When Na2LiWO3F3 in R3 is calculated with DFT (PBEsol) (remark: doubtful), the orientationally averaged effective hole mass (harmonic average) is 5.936 m_0.
When Ag substituting for Mg in Mg2Rh5ZnB2 in P4/mbm (1 in 8) is calculated with r2SCAN meta-GGA, the N(E) within ~0.4 eV of EF is 0.333 states/eV per atom.
We ran r2SCAN meta-GGA on a v_{Ta}[0] center in Fe₃VTa₂ in P6₃/mmc (periodic cell with 36 atoms) (remark: doubtful) and found that its mean outward NN displacement Δr around the defect is -0.024 angstrom and its max. displacement of host atoms is 0.153 angstrom.
We ran SevenNet-0 (machine-learned potential) on a S_{Se} center (next to 1 Mg and 3 Sc) in Sc₄YMgSe₈ in R3m (substitution level 1/16) and found that its substitutional energy is -0.3 eV.
When CrBO₄ in I4̄ is calculated with DFT (PBEsol), the largest single-site spin moment (m_max) is 0.936 μB.
We ran rMS-RPBEl on a Hᵢ[0] center in Ag₈Ni in I4/mmm (relative to the pure elements, supercell of 27 atoms) (remark: doubtful: it includes the strain energy of another functional's geometry) and found that its E_f is 0.3 eV.
We ran DFT-LDA on H substituting for O in Ca3SiO in Imma (1 in 6) (remark: doubtful: it includes the strain energy of another functional's geometry) and found that its substitutional energy is 6.6 eV.
We ran HSEsol on the (100) surface of BeCd3Te4 in I-42m (15.7 Å film) and found that its conduction band minimum below the vacuum level is 4.6 eV.
We ran r2SCAN+SOC on the (112̄0) surface plane of ZnAuMgBa in R3m (t_film = 9.4 Å) and found that its surface formation energy is 0.7 J m⁻².
When a 2D slab of Ga₃InSe₃S in Pm (2L) is calculated with TASK (remark: doubtful), the conduction band minimum below the vacuum level is 3.4 eV.
We ran PET-OMat-S (machine-learned potential) on ZrTi3Si2 in Fmm2 and found that its excess enthalpy over a mechanical mixture of I4/mcm Zr₂Si and I4/mcm Ti₂Si is 38.37 meV per atom.
We ran HSE06 hybrid DFT on the (001) surface of Sr2AlO4 in I4/mmm (18.7 Å film) and found that its work function is 4.7 eV.
We ran PET-OMat-S (machine-learned potential) on a Bi_{Ru} center in CsCl-type AlRu (substitution level 1/16) and found that its substitutional energy is 2.8 eV.
When TlAl₃Au₄Ti₄ in P4̄3m is calculated with HISS, the longitudinal sound velocity vl (polycrystalline) is 4.820 km s⁻¹, the aggregate shear-wave velocity VS is 2.533 km s⁻¹ and the elastic Debye temperature θD is 316.2 K.
We ran DFT-LDA on the (110) surface plane of PdTaTiHf in P4mm (t_film = 4.6 Å) (remark: doubtful: it includes the strain energy of another functional's geometry) and found that its surface formation energy is 2.3 J m⁻².
We ran r2SCAN meta-GGA on Zr10Ti2PdIn3 in Pmm2 (close pair) and found that its N(E) within ~0.4 eV of EF is 1.047 states/eV per atom and its pair interaction energy (negative = attractive) is -0.072 eV.